| crystal | symmetry | functional | result | experimental value |
|---|---|---|---|---|
| SrO2 | Immm, orthorhombic | r2SCAN | ρ_calc 4.35 g/cm^3; energy relative to the most stable decomposition products 23 meV atom⁻¹; cohesive energy Ec 4.55 eV/atom | SrO2 (tetragonal, I4/mmm): density = 4.71 g/cm³ (X-ray density) |
| Sr3GeO | Pnma, orthorhombic | r2SCAN | ρ_calc 4.53 g/cm^3; energy relative to the most stable decomposition products -17 meV atom⁻¹; cohesive energy Ec 4.02 eV/atom | - |
| B20 RuGe | - | r2SCAN | ρ_calc 10.02 g/cm^3; energy relative to the most stable decomposition products 11 meV atom⁻¹ | - |
| TaPt3 | Pmmn, orthorhombic | r2SCAN | ρ_calc 20.40 g/cm^3; energy relative to the most stable decomposition products -73 meV atom⁻¹; cohesive energy Ec 7.01 eV/atom; Fermi-level density of states 0.50 per eV per atom | - |
| KSn4Te5 | C2/m, monoclinic | r²SCAN+rVV10 | ρ_calc 5.86 g/cm^3; energy relative to the most stable decomposition products 25 meV atom⁻¹; cohesive energy Ec 3.16 eV/atom; Fermi-level density of states 0.44 per eV per atom | - |
| Y4CuS3 | Cmmm, orthorhombic | HSE06 | ρ_calc 4.98 g/cm^3; energy relative to the most stable decomposition products 39 meV atom⁻¹ | - |
| HgSbAs | R3m | rev-vdW-DF2 | ρ_calc 7.42 g/cm^3; energy relative to the most stable decomposition products 60 meV atom⁻¹; Fermi-level density of states 0.17 per eV per atom | - |
| Ca3Nb4O12F2 | R-3m | r2SCAN | ρ_calc 4.23 g/cm^3; energy relative to the most stable decomposition products 39 meV atom⁻¹; cohesive energy Ec 6.48 eV/atom | - |
| Sm4Ni3Rh | Pmm2, orthorhombic | r2SCAN | ρ_calc 8.64 g/cm^3; energy relative to the most stable decomposition products 5 meV atom⁻¹; Fermi-level density of states 0.70 per eV per atom | - |
| Hg2CdO2(SO4) | P-1, triclinic | r²SCAN+rVV10 | ρ_calc 7.40 g/cm^3; energy relative to the most stable decomposition products -22 meV atom⁻¹; cohesive energy Ec 3.45 eV/atom | - |
| stannite Cu2HgGeTe4 | - | r²SCAN+rVV10 | ρ_calc 6.71 g/cm^3; energy relative to the most stable decomposition products 1 meV atom⁻¹; cohesive energy Ec 3.01 eV/atom | density = 6.783 g/cm³ (stannite, 300 K, X-ray) |
| Tm3InN | Pm-3m | r2SCAN | ρ_calc 10.16 g/cm^3; energy relative to the most stable decomposition products -87 meV atom⁻¹; Fermi-level density of states 0.37 per eV per atom | - |